First-principles data

r²SCAN gives orthorhombic LaTiN2 (space group No. 59) (remark: metallic, and in good metals electrons carry most of the heat) a bulk-to-shear modulus ratio of 1.98, a longitudinal speed of sound of 6.69 km s⁻¹, a transverse sound velocity of 3.68 km s⁻¹, an average sound velocity of 4.10 km s⁻¹, a Debye temperature of 507 K and a minimum phonon thermal conductivity of 1.3 W m-1 K-1. r²SCAN gives tetragonal LaPd2P2 (space group No. 139) (remark: metallic, and in good metals electrons carry most of the heat) a bulk-to-shear modulus ratio of 2.30, a longitudinal speed of sound of 5.17 km s⁻¹, a transverse sound velocity of 2.71 km s⁻¹, an average sound velocity of 3.04 km s⁻¹, a Debye temperature of 347 K and a minimum phonon thermal conductivity of 0.87 W m-1 K-1. r²SCAN gives AgAuS4 (space group P2/c) a bulk-to-shear modulus ratio of 2.24, a longitudinal speed of sound of 3.45 km s⁻¹, a transverse sound velocity of 1.82 km s⁻¹, an average sound velocity of 2.04 km s⁻¹, a Debye temperature of 220 K and a minimum phonon thermal conductivity of 0.52 W m-1 K-1. r²SCAN gives triclinic ScIn2F6 (space group No. 2) (remark: metallic, and in good metals electrons carry most of the heat) a bulk-to-shear modulus ratio of 1.67, a longitudinal speed of sound of 3.78 km s⁻¹, a transverse sound velocity of 2.18 km s⁻¹, an average sound velocity of 2.42 km s⁻¹, a Debye temperature of 289 K and a minimum phonon thermal conductivity of 0.73 W m-1 K-1. r²SCAN predicts that monoclinic Na2ZnB6O11 (space group No. 15) has a bulk-to-shear modulus ratio of 3.13, a longitudinal speed of sound of 5.59 km s⁻¹, a transverse sound velocity of 2.64 km s⁻¹, an average sound velocity of 2.98 km s⁻¹, a Debye temperature of 405 K and a minimum phonon thermal conductivity of 1.3 W m-1 K-1. r2SCAN+rVV10 gives monoclinic La4PTeS2 (space group No. 10) (remark: metallic, and in good metals electrons carry most of the heat) a bulk-to-shear modulus ratio of 1.84, a longitudinal speed of sound of 4.75 km s⁻¹, a transverse sound velocity of 2.67 km s⁻¹, an average sound velocity of 2.97 km s⁻¹, a Debye temperature of 291 K and a minimum phonon thermal conductivity of 0.61 W m-1 K-1. r²SCAN predicts that Sr7ZrSi6O21 (space group R-3) has a bulk-to-shear modulus ratio of 2.06, a longitudinal speed of sound of 6.09 km s⁻¹, a transverse sound velocity of 3.31 km s⁻¹, an average sound velocity of 3.69 km s⁻¹, a Debye temperature of 450 K and a minimum phonon thermal conductivity of 1.2 W m-1 K-1. r2SCAN+U predicts that trigonal FeTiAsO6 (space group No. 163) has a bulk-to-shear modulus ratio of 1.97, a longitudinal speed of sound of 8.16 km s⁻¹, a transverse sound velocity of 4.49 km s⁻¹, an average sound velocity of 5.01 km s⁻¹, a Debye temperature of 691 K and a minimum phonon thermal conductivity of 2.1 W m-1 K-1. r²SCAN gives hexagonal Ca2Cu3Ga6 (space group No. 189) (remark: metallic, and in good metals electrons carry most of the heat) a bulk-to-shear modulus ratio of 2.02, a longitudinal speed of sound of 4.62 km s⁻¹, a transverse sound velocity of 2.52 km s⁻¹, an average sound velocity of 2.81 km s⁻¹, a Debye temperature of 319 K and a minimum phonon thermal conductivity of 0.78 W m-1 K-1. r²SCAN gives orthorhombic GaSbO4 (space group No. 65) a bulk-to-shear modulus ratio of 1.91, a longitudinal speed of sound of 7.37 km s⁻¹, a transverse sound velocity of 4.09 km s⁻¹, an average sound velocity of 4.56 km s⁻¹, a Debye temperature of 615 K and a minimum phonon thermal conductivity of 1.8 W m-1 K-1. r²SCAN gives monoclinic Mn2N (space group No. 12) (remark: metallic, and in good metals electrons carry most of the heat) a bulk-to-shear modulus ratio of 1.08, a longitudinal speed of sound of 6.20 km s⁻¹, a transverse sound velocity of 3.99 km s⁻¹, an average sound velocity of 4.38 km s⁻¹, a Debye temperature of 585 K and a minimum phonon thermal conductivity of 1.6 W m-1 K-1. r²SCAN gives HoMg (space group Pm-3m) (remark: metallic, and in good metals electrons carry most of the heat) a bulk-to-shear modulus ratio of 1.91, a longitudinal speed of sound of 3.62 km s⁻¹, a transverse sound velocity of 2.01 km s⁻¹, an average sound velocity of 2.24 km s⁻¹, a Debye temperature of 222 K and a minimum phonon thermal conductivity of 0.47 W m-1 K-1. r2SCAN+rVV10 predicts that C6H20I4N2O2Pb (space group P21/c) has a bulk-to-shear modulus ratio of 2.39, a longitudinal speed of sound of 2.84 km s⁻¹, a transverse sound velocity of 1.47 km s⁻¹, an average sound velocity of 1.65 km s⁻¹, a Debye temperature of 211 K and a minimum phonon thermal conductivity of 0.60 W m-1 K-1. r²SCAN gives cubic YPdPt4 (space group No. 216) (remark: metallic, and in good metals electrons carry most of the heat) a bulk-to-shear modulus ratio of 2.43, a longitudinal speed of sound of 4.42 km s⁻¹, a transverse sound velocity of 2.28 km s⁻¹, an average sound velocity of 2.55 km s⁻¹, a Debye temperature of 293 K and a minimum phonon thermal conductivity of 0.74 W m-1 K-1. r²SCAN predicts that Sr5Pt2Ag (space group I4/mcm) (remark: metallic, and in good metals electrons carry most of the heat) has a bulk-to-shear modulus ratio of 2.45, a longitudinal speed of sound of 2.85 km s⁻¹, a transverse sound velocity of 1.46 km s⁻¹, an average sound velocity of 1.64 km s⁻¹, a Debye temperature of 153 K and a minimum phonon thermal conductivity of 0.32 W m-1 K-1. r2SCAN+U gives rhombohedral Ca4CoO6 (space group No. 167) a bulk-to-shear modulus ratio of 1.79, a longitudinal speed of sound of 7.42 km s⁻¹, a transverse sound velocity of 4.20 km s⁻¹, an average sound velocity of 4.67 km s⁻¹, a Debye temperature of 606 K and a minimum phonon thermal conductivity of 1.7 W m-1 K-1. r²SCAN predicts that tetragonal Ca2In8Ga (space group No. 123) (remark: metallic, and in good metals electrons carry most of the heat) has a bulk-to-shear modulus ratio of 4.21, a longitudinal speed of sound of 3.00 km s⁻¹, a transverse sound velocity of 1.28 km s⁻¹, an average sound velocity of 1.44 km s⁻¹, a Debye temperature of 145 K and a minimum phonon thermal conductivity of 0.35 W m-1 K-1. r²SCAN gives PuSi (space group Pnma) (remark: metallic, and in good metals electrons carry most of the heat) a bulk-to-shear modulus ratio of 1.44, a longitudinal speed of sound of 3.88 km s⁻¹, a transverse sound velocity of 2.33 km s⁻¹, an average sound velocity of 2.58 km s⁻¹, a Debye temperature of 272 K and a minimum phonon thermal conductivity of 0.60 W m-1 K-1. r2SCAN+U gives monoclinic Mg5MnO6 (space group No. 12) a bulk-to-shear modulus ratio of 1.39, a longitudinal speed of sound of 9.08 km s⁻¹, a transverse sound velocity of 5.50 km s⁻¹, an average sound velocity of 6.08 km s⁻¹, a Debye temperature of 852 K and a minimum phonon thermal conductivity of 2.5 W m-1 K-1. r²SCAN predicts that α-Li7VN4 has a bulk-to-shear modulus ratio of 1.21, a longitudinal speed of sound of 8.58 km s⁻¹, a transverse sound velocity of 5.38 km s⁻¹, an average sound velocity of 5.92 km s⁻¹, a Debye temperature of 845 K and a minimum phonon thermal conductivity of 2.5 W m-1 K-1. r2SCAN+U predicts that monoclinic BaV4O8 (space group No. 12) has a bulk-to-shear modulus ratio of 2.28, a longitudinal speed of sound of 5.52 km s⁻¹, a transverse sound velocity of 2.90 km s⁻¹, an average sound velocity of 3.25 km s⁻¹, a Debye temperature of 396 K and a minimum phonon thermal conductivity of 1.1 W m-1 K-1. r²SCAN predicts that orthorhombic Pr2AuP3 (space group No. 62) (remark: metallic, and in good metals electrons carry most of the heat) has a bulk-to-shear modulus ratio of 1.91, a longitudinal speed of sound of 4.35 km s⁻¹, a transverse sound velocity of 2.41 km s⁻¹, an average sound velocity of 2.69 km s⁻¹, a Debye temperature of 284 K and a minimum phonon thermal conductivity of 0.64 W m-1 K-1. r²SCAN gives monoclinic Y2AuGa (space group No. 11) (remark: metallic, and in good metals electrons carry most of the heat) a bulk-to-shear modulus ratio of 1.98, a longitudinal speed of sound of 4.16 km s⁻¹, a transverse sound velocity of 2.28 km s⁻¹, an average sound velocity of 2.55 km s⁻¹, a Debye temperature of 263 K and a minimum phonon thermal conductivity of 0.58 W m-1 K-1. r2SCAN+rVV10 gives orthorhombic Ba2InCrTe5 (space group No. 36) a bulk-to-shear modulus ratio of 1.92, a longitudinal speed of sound of 3.06 km s⁻¹, a transverse sound velocity of 1.70 km s⁻¹, an average sound velocity of 1.89 km s⁻¹, a Debye temperature of 173 K and a minimum phonon thermal conductivity of 0.34 W m-1 K-1. r2SCAN+U predicts that monoclinic Sr3CuMnO6 (space group No. 15) has a bulk-to-shear modulus ratio of 1.75, a longitudinal speed of sound of 6.01 km s⁻¹, a transverse sound velocity of 3.42 km s⁻¹, an average sound velocity of 3.80 km s⁻¹, a Debye temperature of 479 K and a minimum phonon thermal conductivity of 1.3 W m-1 K-1. r2SCAN+U gives monoclinic Cs2NaVF6 (space group No. 12) a bulk-to-shear modulus ratio of 2.11, a longitudinal speed of sound of 3.80 km s⁻¹, a transverse sound velocity of 2.05 km s⁻¹, an average sound velocity of 2.29 km s⁻¹, a Debye temperature of 264 K and a minimum phonon thermal conductivity of 0.66 W m-1 K-1. r²SCAN gives tetragonal La3ZnIn2 (space group No. 123) (remark: metallic, and in good metals electrons carry most of the heat) a bulk-to-shear modulus ratio of 1.98, a longitudinal speed of sound of 3.51 km s⁻¹, a transverse sound velocity of 1.93 km s⁻¹, an average sound velocity of 2.15 km s⁻¹, a Debye temperature of 207 K and a minimum phonon thermal conductivity of 0.43 W m-1 K-1. r²SCAN predicts that rhombohedral Mn2NiPtSb2 (space group No. 160) (remark: metallic, and in good metals electrons carry most of the heat) has a bulk-to-shear modulus ratio of 2.63, a longitudinal speed of sound of 4.35 km s⁻¹, a transverse sound velocity of 2.19 km s⁻¹, an average sound velocity of 2.45 km s⁻¹, a Debye temperature of 276 K and a minimum phonon thermal conductivity of 0.69 W m-1 K-1. r²SCAN predicts that tetragonal Li5La5Si4N12 (space group No. 117) has a bulk-to-shear modulus ratio of 1.79, a longitudinal speed of sound of 6.98 km s⁻¹, a transverse sound velocity of 3.95 km s⁻¹, an average sound velocity of 4.40 km s⁻¹, a Debye temperature of 555 K and a minimum phonon thermal conductivity of 1.5 W m-1 K-1. r²SCAN predicts that orthorhombic MgPt5 (space group No. 65) (remark: metallic, and in good metals electrons carry most of the heat) has a bulk-to-shear modulus ratio of 2.60, a longitudinal speed of sound of 4.33 km s⁻¹, a transverse sound velocity of 2.18 km s⁻¹, an average sound velocity of 2.45 km s⁻¹, a Debye temperature of 294 K and a minimum phonon thermal conductivity of 0.79 W m-1 K-1. r²SCAN gives Sr3Ta6Si4O26 (space group P-62m) a bulk-to-shear modulus ratio of 1.23, a longitudinal speed of sound of 5.79 km s⁻¹, a transverse sound velocity of 3.61 km s⁻¹, an average sound velocity of 3.98 km s⁻¹, a Debye temperature of 498 K and a minimum phonon thermal conductivity of 1.3 W m-1 K-1. r²SCAN predicts that TiRu3Ga2 (space group P4/mmm) (remark: metallic, and in good metals electrons carry most of the heat) has a bulk-to-shear modulus ratio of 2.06, a longitudinal speed of sound of 6.18 km s⁻¹, a transverse sound velocity of 3.35 km s⁻¹, an average sound velocity of 3.74 km s⁻¹, a Debye temperature of 464 K and a minimum phonon thermal conductivity of 1.2 W m-1 K-1.